r²SCAN gives W8Mo in I4/mmm an orbital-resolved DOS at EF for W 5d (eV⁻¹ per W atom) of 0.33 and an orbital-resolved DOS at EF for Mo 4d (eV⁻¹ per Mo atom) of 0.40.